First-principles data

| compound | space group | system | theory | remark | result | measured |
|---|---|---|---|---|---|---|
| Ni7Zn | Fm-3m | - | optB88-vdW | - | net spin moment 0.38 Bohr magnetons per atom | - |
| MgCd$_{2}$WO$_{6}$ | R3 | - | DFT-r2SCAN | - | cell length a 5.423 Å; lattice parameter c 13.66 Å; D$_{calc}$ 7.574 g/cm³; nearest-neighbor distance averaged over all atoms 1.993 Å; minimum distance from Mg to its nearest neighbors 2.062 Å; d$_{max}$ from Mg to its first coordination shell 2.115 Å | - |
| LaInSi$_{2}$ | P$\bar{3}$m1 | -3% isotropic strain within the (11$\bar{2}$0) plane | DFT-r2SCAN | - | cell length a 4.252 Å; lattice parameter c 11.43 Å; D$_{calc}$ 5.591 g/cm³; nearest-neighbor distance averaged over all atoms 2.665 Å; minimum distance from Si to its nearest neighbors 2.412 Å; d$_{max}$ from Si to its first coordination shell 3.165 Å | - |
| Rb$_{5}$KSOTe | P4mm | - | DFT-PBEsol | - | electron effective mass 0.41 m_0 | - |
| IrRu$_{3}$ | Imm2 | - | DFT-r2SCAN | - | formation energy from the elements -0.05 eV per atom | - |
| La$_{2}$InGa$_{3}$Al$_{4}$ | Amm2 | ε_[001] = -0.8%, uniaxial | HSE12s | - | atomic volume 21.4 Å^3/atom | - |
| BaSc$_{2}$S$_{2}$Se$_{2}$ | Cccm | - | r²SCAN0 | - | calculated E$_{g}$^dir 4.511 eV | - |
| Zr2AuGa | Pmm2 | - | DFT-r2SCAN | - | formation energy from the elements -0.54 eV per atom | - |
| LaIrAs | I4$_{1}$md | +1% isotropic strain within the (100) plane | MN15-L | - | calculated band gap 0.00 eV | unstrained LaIrAs (I41md): band gap 0 eV (a metal, no gap) |
| InAu$_{2}$AsS$_{4}$ | P1 | - | PET-OMat-S+D3(BJ) (machine-learned potential) | - | bulk modulus B$_{0}$ 21 GPa | - |
| BeMgSn$_{2}$As$_{4}$ | I$\bar{4}$2m | - | PBE0 | - | calculated E$_{g}$^dir 1.502 eV | - |
| Zn$_{3}$S$_{2}$Se | P3m1 | +3% isotropic strain within the (0001) plane | GW (G0W0 from PBE) | - | calculated E$_{g}$^dir 2.574 eV | - |
| BaRhCoSb$_{2}$ | I$\bar{4}$m2 | - | PET-OMat-S (machine-learned potential) | without LO-TO splitting | highest Γ-point phonon frequency 216 cm-1 | - |
| MgCN$_{2}$ | R$\bar{3}$m | ε_[11$\bar{2}$0] = -1%, uniaxial | DFT-r2SCAN | - | E$_{strain}$ 0.569 meV atom⁻¹; axial stress under uniaxial loading (tensile positive) -1.367 GPa | - |
| Sr$_{3}$CaPt$_{4}$Ga$_{2}$ | C2 | - | HISS | - | atomic volume 23.2 Å^3/atom | - |
| GeSi$_{3}$ | P$\bar{4}$m2 | +0.75% isotropic strain within the (001) plane | DFT-r2SCAN | - | E$_{strain}$ 1.187 meV atom⁻¹; average in-plane normal stress (+ tensile, − compressive) 1.299 GPa | - |